Calculated properties

According to r²SCAN-D4//ωB97X-D3(BJ), gaseous SOF4 (name: thionyl tetrafluoride) (remark: this method's mean absolute error is over its lab check's limit) has an adiabatic electron affinity EA_ad of 2.64 eV.

At the r²SCAN-D4//ωB97X-D3(BJ) level, gaseous Mo(O2CH) (name: (formato)molybdenum) (remark: not checked against measurements; a ground state's spin is unsure) shows an adiabatic electron affinity EA_ad of 1.05 eV and a vertical electron detachment energy of the anion of 1.63 eV.